Simulation summary

crystal; system; functional; remark; C_Q (e²qQ/h) of ¹⁷O [MHz]
amorphous InGaZnO4 of low density (5.24 g/cm³); "O atom (bonded to 4 In; 3.46 Å from the defect) at an O vacancy (charge 0; the missing O was bonded to 1 In and 2 Zn; nearest metals In at 1.7 Å, Zn at 1.7 Å, Zn at 2.9 Å, Ga at 3.1 Å and Ga at 3.3 Å)"; LAK on r2SCAN geometries; "such values missed their lab check; a learned potential made the glass"; 1.70